Calculated properties

r²SCAN+SOC gives Ba2MgZrSe5 (Cmc21) a SOC-corrected r2SCAN band gap of 0.95 eV. r²SCAN+SOC predicts that BaSrF4 (I41/amd) has a SOC-corrected r2SCAN band gap of 7.38 eV. r²SCAN+SOC gives BeBr2 (Ibam) a SOC-corrected r2SCAN band gap of 5.90 eV. r²SCAN+SOC gives Ca<sub>2</sub>PtO<sub>4</sub> (No. 61) a SOC-corrected r2SCAN band gap of 1.18 eV. r²SCAN+SOC predicts that BiIn2AlS6 (C2/c) has a SOC-corrected r2SCAN band gap of 1.44 eV. r²SCAN+SOC predicts that sodium hexafluoroplatinate(IV) (No. 150) has a SOC-corrected r2SCAN band gap of 3.11 eV. r²SCAN+SOC gives Tl<sub>2</sub>Mo<sub>7</sub>O<sub>22</sub> (No. 15) a SOC-corrected r2SCAN band gap of 2.94 eV. r²SCAN+SOC predicts that Sr<sub>3</sub>OSe<sub>2</sub> (No. 15) has a SOC-corrected r2SCAN band gap of 3.15 eV. r²SCAN+SOC gives ZnInAlTe<sub>2</sub>Se<sub>2</sub> (No. 5) a SOC-corrected r2SCAN band gap of 1.42 eV. r²SCAN+SOC gives Ge<sub>2</sub>B<sub>2</sub>O<sub>5</sub> (No. 1) a SOC-corrected r2SCAN band gap of 3.61 eV. r²SCAN+SOC predicts that La<sub>2</sub>YNpO<sub>8</sub> (No. 10) has a SOC-corrected r2SCAN band gap of 0.67 eV. r²SCAN+SOC predicts that PbSnIBr<sub>3</sub> (No. 63) has a SOC-corrected r2SCAN band gap of 1.51 eV. r²SCAN+SOC predicts that GaSiPS (No. 156) has a SOC-corrected r2SCAN band gap of 1.26 eV. r²SCAN+SOC gives C<sub>2</sub>H<sub>3</sub>BF<sub>4</sub>LiN (No. 14) a SOC-corrected r2SCAN band gap of 7.71 eV. r²SCAN+SOC predicts that KBa<sub>3</sub>TaO<sub>6</sub> (No. 167) has a SOC-corrected r2SCAN band gap of 3.96 eV. r²SCAN+SOC gives Cs<sub>2</sub>Pb<sub>2</sub>Ti<sub>2</sub>O<sub>7</sub> (No. 164) a SOC-corrected r2SCAN band gap of 3.66 eV. r²SCAN+SOC gives Ba<sub>2</sub>CaZn<sub>3</sub>F<sub>12</sub> (No. 166) a SOC-corrected r2SCAN band gap of 5.10 eV. r²SCAN+SOC predicts that Cs2La2CeSe6 (C2/m, No. 12) has a SOC-corrected r2SCAN band gap of 1.13 eV. r²SCAN+SOC predicts that C<sub>2</sub>H<sub>7</sub>N<sub>7</sub>O (No. 14) has a SOC-corrected r2SCAN band gap of 4.40 eV. r²SCAN+SOC gives Ba<sub>4</sub>GaTaO<sub>8</sub> (No. 65) a SOC-corrected r2SCAN band gap of 3.79 eV. r²SCAN+SOC predicts that Fr4Ca3Br10 (I4/mmm) has a SOC-corrected r2SCAN band gap of 4.83 eV. r²SCAN+SOC predicts that Fr2Rb5O2Br3 (I4/mmm) has a SOC-corrected r2SCAN band gap of 1.01 eV. r²SCAN+SOC predicts that C14H10CdN2O5 (P2/c) has a SOC-corrected r2SCAN band gap of 1.89 eV. r²SCAN+SOC predicts that YNbRh2Sb2 (Pmn21) has a SOC-corrected r2SCAN band gap of 0.72 eV.